When sodium metaphosphate in P-1 is calculated with r2SCAN meta-GGA, the average Bader volume of Na is 8.3 Å³, the average Bader volume of P is 3.0 Å³ and the average Bader volume of O is 17.2 Å³.
We ran r2SCAN+rVV10 on Ba2ZnSnTe5 in Cmc21 and found that its average Bader volume of Ba is 28.3 Å³, its average Bader volume of Zn is 19.5 Å³, its average Bader volume of Sn is 23.4 Å³ and its average Bader volume of Te is 42.6 Å³.
We ran r2SCAN meta-GGA on KLi4NbO5 in P-1 and found that its average Bader volume of K is 18.7 Å³, its average Bader volume of Li is 2.9 Å³, its average Bader volume of Nb is 9.3 Å³ and its average Bader volume of O is 15.9 Å³.
When cubic perovskite barium lithium fluoride is calculated with r2SCAN meta-GGA, the average Bader volume of Li is 2.7 Å³, the average Bader volume of Ba is 21.6 Å³ and the average Bader volume of F is 12.9 Å³.
When Rb2PbTh2Te6 in C2/m is calculated with r2SCAN+rVV10, the average Bader volume of Rb is 30.8 Å³, the average Bader volume of Pb is 28.1 Å³, the average Bader volume of Th is 24.2 Å³ and the average Bader volume of Te is 51.4 Å³.
When TaWZn4 in F-43m is calculated with r2SCAN meta-GGA, the average Bader volume of Ta is 15.6 Å³, the average Bader volume of W is 19.0 Å³ and the average Bader volume of Zn is 12.4 Å³.
We ran r2SCAN meta-GGA on RbEuIrH6 in F-43m and found that its average Bader volume of Rb is 23.2 Å³, its average Bader volume of Eu is 22.5 Å³, its average Bader volume of Ir is 19.1 Å³ and its average Bader volume of H is 9.5 Å³.
When Ca2Rh5InAs2 in P4/mbm is calculated with r2SCAN meta-GGA, the average Bader volume of Ca is 12.3 Å³, the average Bader volume of Rh is 19.7 Å³, the average Bader volume of In is 18.4 Å³ and the average Bader volume of As is 15.2 Å³.
When NdCuSi in P63/mmc is calculated with r2SCAN meta-GGA, the average Bader volume of Nd is 20.0 Å³, the average Bader volume of Cu is 17.4 Å³ and the average Bader volume of Si is 23.5 Å³.
When Cs2HgPuCl6 in Pmmn is calculated with r2SCAN+rVV10, the average Bader volume of Cs is 39.3 Å³, the average Bader volume of Hg is 41.4 Å³, the average Bader volume of Pu is 17.8 Å³ and the average Bader volume of Cl is 33.2 Å³.
We ran r2SCAN meta-GGA on ditantalum pentoxide in C2 and found that its average Bader volume of Ta is 9.9 Å³ and its average Bader volume of O is 11.8 Å³.
We ran r2SCAN+U on K2PuBr2Cl4 in C2/m and found that its average Bader volume of K is 23.3 Å³, its average Bader volume of Pu is 18.2 Å³, its average Bader volume of Br is 42.2 Å³ and its average Bader volume of Cl is 35.4 Å³.
We ran r2SCAN+rVV10 on ordered Hg0.5Cd0.5I2 in P-4m2 and found that its average Bader volume of Hg is 28.0 Å³, its average Bader volume of Cd is 23.0 Å³ and its average Bader volume of I is 47.9 Å³.
When LaScPd2 in R-3m is calculated with r2SCAN meta-GGA, the average Bader volume of La is 23.0 Å³, the average Bader volume of Sc is 12.6 Å³ and the average Bader volume of Pd is 27.4 Å³.
We ran r2SCAN meta-GGA on Rh2PtCu in I-4m2 and found that its average Bader volume of Rh is 14.0 Å³, its average Bader volume of Pt is 16.3 Å³ and its average Bader volume of Cu is 10.1 Å³.
When C18H16N2O6 in P-1 is calculated with r2SCAN+rVV10, the average Bader volume of C is 9.5 Å³, the average Bader volume of H is 4.9 Å³, the average Bader volume of O is 17.1 Å³ and the average Bader volume of N is 14.7 Å³.